First-principles data

Task: estimate the r²SCAN+U result for monoclinic La2NiInO6 in No. 14.
Answer: hole effective mass at 12 degrees from the direction perpendicular to the ab plane 0.59 m0, hole band mass in a direction inclined at 12° to [100] 2.3 m0 and effective mass of holes in the b direction 2.6 m0